DFT results

- Al4PBi2Sb (P3m1): r2SCAN density of electronic states g(E) within roughly 0.2 eV on either side of the Fermi level 0.031 states/eV per atom
- InAlO3 (P63/mmc), (10-10) surface, 5.6 Å film: PBEsol electron affinity χ 4.53 eV
- orthorhombic manganese monophosphide, (100) surface, 7.8 Å film: PBE density of electronic states g(E) within roughly 0.2 eV on either side of the Fermi level 0.668 states/eV per atom, spin polarization ratio near the Fermi energy -14.39 %, maximum local spin moment 2.426 μB
- ditantalum pentoxide (Pmmn), (010) surface, 19.5 Å film: PBE IP 5.51 eV
- YFeNi2Pt2 (Amm2): r2SCAN density of electronic states g(E) within roughly 0.4 eV on either side of the Fermi level 0.757 states/eV per atom, spin polarization ratio near the Fermi energy -42.91 %, maximum local spin moment 3.074 μB
- PtNiSi2 (Pmn21), Fe substituting for Ni (Fe_Ni), 1 in 8: r2SCAN (remark: doubtful: it includes the strain energy of another functional's geometry) energy of substitution 0.37 eV
- SrPbTe2 (R-3m), (11-20) surface, 9.4 Å film: PBE avg. NN distance rNN 3.123 Å, separation of the film's two opposite outermost atomic planes 7.290 Å, minimum interatomic distance 3.064 Å
- CdI2-type magnesium dibromide, atomically thin sheet, 4 layers: HSE06 calculated VBM–CBM gap 5.76 eV [experimental value: bulk MgBr2 (P-3m1): band gap = 8.2 eV]